Computed values

optB88-vdW//rev-vdW-DF2 run on decomposition of chemisorbed or physisorbed CH₃C(CH₂)NCCH to surface-bound CH₃C(CH)NCCH and H on Co/Si-terminated CoSi(100) (remark: not checked against measurements) finished: surface reaction energy ΔE, each adsorbate in its own cell = 0.19 eV